Computed values

Within r2SCAN, trigonal Na2LiNb3O9 (P3c1, trigonal) is found to have a largest squared coupling factor of the longitudinal thickness mode of 38.7 %, a highest longitudinal piezoelectric charge constant of 80.8 pC/N, a maximum longitudinal piezoelectric stress coefficient of 5.56 C/m², a maximum e31,f of 6.26 C/m², a g_33,max of 95.9 mV m/N and a maximum energy harvesting figure of merit e31,f²/ε of 58.6 GPa. Within r2SCAN, Na2Li4Br3Cl3 (Cm) is found to have a largest squared coupling factor of the longitudinal thickness mode of 25.3 %, a highest longitudinal piezoelectric charge constant of 89.1 pC/N, a maximum longitudinal piezoelectric stress coefficient of 0.57 C/m², a maximum e31,f of 0.71 C/m², a g_33,max of 791.5 mV m/N and a maximum energy harvesting figure of merit e31,f²/ε of 8.1 GPa. Within r2SCAN, tetragonal Li2BaSnS4 (I-42m, tetragonal) is found to have a largest squared coupling factor of the longitudinal thickness mode of 1.3 %, a highest longitudinal piezoelectric charge constant of 5.8 pC/N, a maximum longitudinal piezoelectric stress coefficient of 0.27 C/m², a g_33,max of 69.0 mV m/N, a hydrostatic charge constant (d_h) of 0.0 pC/N and a largest shear component of the piezoelectric tensor d_ij of 14.8 pC/N. Within r2SCAN+rVV10, rhombohedral rubidium germanium iodide is found to have a largest squared coupling factor of the longitudinal thickness mode of 29.3 %, a highest longitudinal piezoelectric charge constant of 84.6 pC/N, a maximum longitudinal piezoelectric stress coefficient of 1.22 C/m², a g_33,max of 266.3 mV m/N, a hydrostatic charge constant (d_h) of 66.5 pC/N and a largest shear component of the piezoelectric tensor d_ij of 79.3 pC/N. triclinic Ga2SnSiS6 (P1, triclinic) was studied in r2SCAN+rVV10, where its largest squared coupling factor of the longitudinal thickness mode equals 8.4 %, its highest longitudinal piezoelectric charge constant equals 38.9 pC/N, its maximum longitudinal piezoelectric stress coefficient equals 0.64 C/m², its g_33,max equals 295.8 mV m/N, its hydrostatic charge constant (d_h) equals 7.4 pC/N and its largest shear component of the piezoelectric tensor d_ij equals 72.8 pC/N. orthorhombic Ga2Se2S (Imm2, orthorhombic) was studied in r2SCAN+rVV10, where its largest squared coupling factor of the longitudinal thickness mode equals 0.9 %, its highest longitudinal piezoelectric charge constant equals 4.1 pC/N, its maximum longitudinal piezoelectric stress coefficient equals 0.25 C/m², its g_33,max equals 51.6 mV m/N, its hydrostatic charge constant (d_h) equals 1.8 pC/N and its largest shear component of the piezoelectric tensor d_ij equals 10.0 pC/N. Within r2SCAN, tetragonal Li2CdSiO4 (I-42m, tetragonal) is found to have a largest squared coupling factor of the longitudinal thickness mode of 5.5 %, a highest longitudinal piezoelectric charge constant of 6.6 pC/N, a maximum longitudinal piezoelectric stress coefficient of 0.85 C/m², a maximum e31,f of 1.10 C/m², a g_33,max of 88.1 mV m/N and a maximum energy harvesting figure of merit e31,f²/ε of 16.4 GPa. Within r2SCAN, rhombohedral NaLiNb2O6 (R3, rhombohedral) is found to have a largest squared coupling factor of the longitudinal thickness mode of 36.2 %, a highest longitudinal piezoelectric charge constant of 65.9 pC/N, a maximum longitudinal piezoelectric stress coefficient of 5.14 C/m², a maximum e31,f of 5.56 C/m², a g_33,max of 94.2 mV m/N and a maximum energy harvesting figure of merit e31,f²/ε of 58.2 GPa. Within r2SCAN, trigonal Li3BiBr6 (P31m, trigonal) is found to have a largest squared coupling factor of the longitudinal thickness mode of 5.8 % and a maximum longitudinal piezoelectric stress coefficient of 0.31 C/m². Ca3Mg3Te2O12 (R3) was studied in r2SCAN, where its largest squared coupling factor of the longitudinal thickness mode equals 15.1 %, its highest longitudinal piezoelectric charge constant equals 13.2 pC/N, its maximum longitudinal piezoelectric stress coefficient equals 2.03 C/m², its maximum e31,f equals 0.59 C/m², its g_33,max equals 82.8 mV m/N and its maximum energy harvesting figure of merit e31,f²/ε equals 2.2 GPa. monoclinic Na2ZnGeS4 (Pc, monoclinic) was studied in r2SCAN, where its largest squared coupling factor of the longitudinal thickness mode equals 9.9 %, its maximum longitudinal piezoelectric stress coefficient equals 0.61 C/m², its maximum e31,f equals 0.87 C/m², its maximum energy harvesting figure of merit e31,f²/ε equals 9.7 GPa and its k²_max (thickness-shear mode) equals 19.9 %. tetragonal Zr3GeO8 (I-42m, tetragonal) was studied in r2SCAN, where its largest squared coupling factor of the longitudinal thickness mode equals 6.1 %, its highest longitudinal piezoelectric charge constant equals 31.8 pC/N, its maximum longitudinal piezoelectric stress coefficient equals 1.96 C/m², its maximum e31,f equals 3.99 C/m², its g_33,max equals 104.6 mV m/N and its maximum energy harvesting figure of merit e31,f²/ε equals 56.8 GPa.